We ran a mean-field microkinetic model on r2SCAN+rVV10//rev-vdW-DF2 (worse than guessing on published processes) on thermal ALD of CoSi2 on Co/Si-terminated CoSi2(110) from Co(Me-amd)2, then SiH3Cl (doses: 10 Pa for 2 s then 100 Pa for 10 s, with 5 s purges, Me-amd: N,N'-dimethylacetamidinate) (remark: this model missed its lab check; the model has no sink for the precursor's carbon, so any that stays limits growth; the precursor may be bound too weakly, as this method favours another spin; saturation is unsure, as dense layers rebuild the surface; no growth of CoSi2, with solid C favoured; that may be false, as this functional puts deposition too far uphill) and found that its net per-cycle Co growth at 100 °C is 0.00 atoms/nm², its net per-cycle Si growth at 100 °C is 0.00 atoms/nm², its net per-cycle Co growth at 200 °C is 0.00 atoms/nm² and its net per-cycle Si growth at 200 °C is 0.00 atoms/nm².